## Ga2Ge2O7 (Fd-3m, no. 227)
PBEsol results
shear modulus: 63 GPa
Young's modulus: 174 GPa

## CsRbP2S6 (Pmmn, no. 59)
r2SCAN results
formation energy: -0.8 eV/atom